Computed values

r2SCAN predicts that YPd2Zn in Pmmn has an Y 4d PDOS at EF (states/eV/Y atom) of 0.64, a Pd 4d PDOS at EF (states/eV/Pd atom) of 0.12 and a Zn 3d PDOS at EF (states/eV/Zn atom) of 0.008. r2SCAN predicts that YAlO₂S in P4mm has a ΔE(VB1–VB2) of 0.00 eV. r2SCAN predicts that beta-LiIO₃ has a Li-site Vzz of 0.083 ×10²¹ V/m², a Li-site field-gradient asymmetry parameter of 0.73, an absolute value of eQV_zz/h at the lithium nucleus of 0.081 MHz, a highest ν_NQR(Li) of 0.044 MHz, an I-site Vzz of -54.7 ×10²¹ V/m² and an I-site field-gradient asymmetry parameter of 0.03. r2SCAN predicts that HgZrF₆ in Fm-3m has an average electron effective mass of 0.86 m_0. r2SCAN+U gives Cr3O5 in C2/c a net magnetization of 1.0 μ_B/atom. r2SCAN gives CaMg₁₁Zn in C2/m a nearest-neighbour bond length d(Mg–Zn) of 2.86 Å, a minimum Mg–Mg interatomic distance of 2.89 Å and a nearest-neighbour bond length d(Ca–Mg) of 3.60 Å. r2SCAN predicts that Pd8Ga in I4/mmm has an average interband dielectric loss factor ε″ over the 800–2500 nm band of 45. In the lab, AlPO4 (berlinite, P3121) shows a bulk modulus of 36 GPa (single crystal, isothermal, pressure derivative assumed 4, static compression). r2SCAN predicts that beta-berlinite (AlPO₄) has a bulk modulus (K) of 125 GPa.